DFT results

ωB97M-V//r2SCAN+rVV10 predicts that the ligand transfer F* + AlH(CH3)2 → H* + AlF(CH3)2, which hands H to a top In atom (originally bonded to 3 O and 3 F) on fluorinated bixbyite In2O3(111), with 3.4 F per nm² (1.78 nm² cell) (remark: r2SCAN+rVV10 missed its lab check on barriers; a higher saddle may lie on the way; a lower path may exist; the barrier may be largely the molecule's release from another site) has an energy of the TS referenced to the separated reactants of -1.23 eV and a transition-state energy relative to the adsorbed products of 0.48 eV.